DFT results

Rh on Al's site in InAlP2 (P-4m2) was studied in r2SCAN with HSE06 band edges (remark: a lower state may be missing), where its zero-phonon line for hole capture in charge state -1 equals 1.19 eV, its reorganisation energy λ for hole capture by a centre of charge -1 equals 0.15 eV, its mean phonon energy ħω for hole capture at q = -1 equals 36 meV, its lower bound on the Huang–Rhys factor S for hole capture in charge state -1 equals 4.3, its classical NMP hole-capture barrier (initial charge state -1) equals 1.74 eV and its FWHM at 300 K of the luminescence from hole capture by a centre of charge -1 equals 0.23 eV.